First-principles data

Formula	Case	Method	IAO partial charge of Ru [e]	IAO fragment charge of the H2PO4 ligand [e]	Mean partial charge per coordinated hydroxide in the intrinsic atomic orbital basis [e]	Average intrinsic atomic orbital (IAO) charge per coordinated water molecule [e]	Highest IAO charge on any H atom [e]	net spin population (α − β) on Ru
aqueous-phase [Ru(H2PO4)(OH)3(H2O)2]	octahedral, triplet, ligand bound by 1 phosphoryl O, protonated at phosphoryl O ×2; ligand, in any protonation state: phosphate	ωB97M-V/SMD//B3LYP-D4 with no outer waters	1.66	-0.72	-0.41	0.15	0.446	1.61